[rev-vdW-DF2] dissociation of adsorbed SiHF₂ into adsorbed SiF₂ and H on the Si/Ti-terminated Ti₅Si₃(0001) surface (remark: not checked against measurements; the program warned about an electronic state): reaction energy relative to isolated adsorbed species, without coadsorbate interactions = -0.80 eV